Calculated properties

ωB97M-V/SMD//B3LYP-D4 gives the first transition state in the aqueous cleavage of the Hf-O bond of Hf(OSiH3)2(OH)-OSiH3 (a cluster model of a silicate of Hf) by HF (3 further explicit waters, etchant at 1 mol/L, a path on which the metal first binds the new group; at this point: Hf-F forms) a Hf-O WBO (bond to leaving group) of 0.80, an intrinsic atomic orbital (IAO) charge on the Hf center of 1.73 e, a leaving-oxygen IAO charge of -0.93 e and a Wiberg index of the developing Hf···F bond of 0.14.